[r2SCAN] Sc2NbB5 [Cmcm, #63] (remark: the magnetic order is undecided): site magnetic moment (max.) = 0.26 μ_B, saturation magnetisation μ_0M_s = 0.08 T, magnitude of the spin polarisation P at the Fermi energy = 31 %, min(E_non-FM) − E_FM = 1 meV per magnetic atom